First-principles data

[r2SCAN+rVV10] otherwise H-terminated C(111) diamond surface, reaction NH2* → NH* + H* (decomposition of an adsorbed fragment; the group's H moves to a surface C atom that is two bonds from its site) at two neighbouring top atoms (C-NH2 and bare C), simulation cell of area 0.88 nm² (remark: not checked against measurements): reaction energy (E_products − E_reactants) = 0.04 eV
[optB88-vdW//rev-vdW-DF2] the reaction HCOOH* → HCOO* + H* on Ru(10-15) precovered with 2.2 tmm per nm², 1.35 nm² cell, tmm: trimethylenemethane (remark: the same calculation in rev-vdW-DF2 missed its lab check on clean surfaces' barriers; the layer has a lower arrangement that the search missed; the barrier may be too high, as the path starts above the reactants' lowest state; counts from the reactant's rearranged layer; the top may be too high, as its layer is in a higher form than the reactant's; the search may have missed a lower arrangement of the layer): ETS(covered) − ETS(clean), both relative to the gas phase = 0.21 eV
[DD-r2SCAN] silicon (Si), pair made of a substitutional Bi impurity and a substitutional C impurity, lowest-energy structure taken separately for each charge: lowest of the three principal elastic dipole components, charge +1, Fermi level pinned to the VBM (positive = lattice dilation) = -5.4 eV, middle eigenvalue of the elastic dipole tensor, charge state +1, EF at the valence band maximum (positive for lattice expansion) = -5.4 eV, highest principal component of the elastic dipole tensor, P_max (charge state +1, Fermi level at the valence band maximum, positive for expansion of the host) = -2.7 eV
[RPBE//r2SCAN+rVV10] fluorinated anatase TiO2(101), with 5.2 terminal F and 5.2 bridging F per nm², etch step *TiF2 + HCl(g) → *TiF2-Cl + H (on 1 O) (HCl splitting its H-Cl bond), 1.16 nm² cell (remark: not checked against measurements): activation energy Ea with respect to the adsorbed reactant state = 1.51 eV, energy of the transition state with respect to the infinitely separated reactants = 1.58 eV, energy barrier for the reverse reaction = 0.25 eV, effective barrier (largest energy rise from an earlier to a later state along the pathway) = 1.58 eV
[r2SCAN ΔSCF on r2SCAN+rVV10 geometries] hydroxylated monoclinic HfO2(-111) surface (2.3 terminal OH/nm², 2.3 bridging OH/nm²), C atom (bonded to O and 3 C) of intact adsorbed tBuOH, adsorption density 0.76 nm⁻² (remark: not checked against measurements): core-level C 1s binding-energy shift (relative to C bonded to O and 3 C in gaseous tBuOH) = -0.29 eV, initial-state part of the C 1s shift (relative to C bonded to O and 3 C in gaseous tBuOH) = 0.87 eV, final-state (screening) part of the C 1s shift (relative to C bonded to O and 3 C in gaseous tBuOH) = -1.16 eV
[harmonic transition-state theory on r2SCAN+rVV10//rev-vdW-DF2] SiH3Cl* → SiH2Cl* + H* on Si-terminated IrSi(011) (b < a < c) with 5.1 F nm⁻² preadsorbed, A = 1.57 nm² (remark: the same calculation in rev-vdW-DF2 missed its lab check on clean surfaces' barriers): lg(k_rev/s⁻¹) at 300 °C, site-normalised, unit coverages = -0.2
[PBEsol on HSE06 geometries] MgO (Fm-3m), N on O's site next to Na on Mg's site, charge +3, spin 1/2, about C1 symmetry, nucleus: Na with 5 O at 2.13 to 2.27 Å and 1 N at 2.31 Å, part of the defect, 2.31 Å from the atom with the most spin (remark: the isotropic part lacks core polarization): isotropic hyperfine constant A_iso of ²³Na = -3.55 MHz, ²³Na dipolar hyperfine coupling T (A∥ = a_iso + 2T) = 0.62 MHz
[PBEsol] Ni (Fm-3m), free-standing 1.21 nm thick (100) film, 7 atomic layers (remark: not checked against measurements): per-atom excess energy E_exc vs. bulk (0 K) = 0.281 eV/atom, excess energy normalized by the nominal surface area at 0 K = 2.63 J/m^2
[ωB97M-V/SMD//B3LYP-D4] aqueous acid attack by H3O⁺ on cluster-modeled low-k organosilicate (Si(CH3)(OH)2-OSiH3) with hydrolytic Si-O bond rupture, without additional explicit water molecules, etchant 1 mol L⁻¹, associative route (remark: this method missed its lab check; with so few waters the barrier may be far off): gas-phase electronic contribution to ΔG‡ at 25 °C = 15.3 kJ/mol, continuum solvation contribution to the Gibbs energy of activation at 25 °C = 54.5 kJ/mol, contribution of the zero-point energy change to the free energy of activation at 25 °C = -2.1 kJ/mol, thermal enthalpy part of the Gibbs energy barrier at 25 °C = 0.4 kJ/mol, −TΔ‡S (25 °C) = 1.5 kJ/mol
[r2SCAN+rVV10] layered hexagonal phase of AlN containing calcium at 8.33% and zirconium at 8.33% of the cation sites, constrained to stay flat, epitaxial constraint: wurtzite-phase (0001), biaxial strain -2%, single quasirandom configuration, Al40Ca4Zr4N48: Q_Bader(Al), mean = 2.51 e, Q_Bader(Ca), mean = 1.35 e, Q_Bader(Zr), mean = 2.31 e, Q_Bader(N), mean = -2.40 e
[PBEsol] monoclinic Hf0.5Zr0.5O2, space group P21/c, with Sc on 12.5% and W on 6.25% of cation sites, zero external stress, random alloy modelled by one Hf13Zr13Sc4W2O64 SQS (remark: not checked against measurements): shortest cell edge in the pseudocubic setting = 5.093 Å, median of the three pseudocubic lattice parameters = 5.175 Å, long-axis lattice parameter of the pseudocubic cell = 5.259 Å
[HSE06 on r2SCAN geometries] amorphous phase of In-Ga-Zn-O with 3:2:1 cation stoichiometry, O atom (bonded to 2 In, 1 Ga and 1 Zn; 3.52 Å from the defect) at interstitial H (charge +1; as a hydroxyl; nearest metals In at 2.5 Å, Zn at 2.5 Å, Zn at 2.8 Å, In at 2.9 Å and In at 3.0 Å) (remark: such values missed their lab check; a learned potential made the glass): C_Q(¹⁷O) = 1.61 MHz